DFT results

[PBEsol] hexagonal ordered Hf₀.₅Zr₀.₅As (P6̄m2), point defect Sb_As (next to 3 Hf and 3 Zr), 25% Sb: DOS within ~0.4 eV of EF = 0.502 states/eV per atom
[PBE] 4H-Ag (P63/mmc), Pt substituting for Ag (site 1 of 2), 6.25% Pt (remark: doubtful): DOS within ~0.4 eV of EF = 0.315 states/eV per atom
[PBEsol] cubic TaW₃ (Fm3̄m): DOS within ~0.4 eV of EF = 0.395 states/eV per atom
[PBEsol] monoclinic ordered Zr₀.₅Ti₀.₅Si₂ (P2/c), point defect Zr_Ti⁰, 36-atom cell: DOS within ~0.4 eV of EF = 0.358 states/eV per atom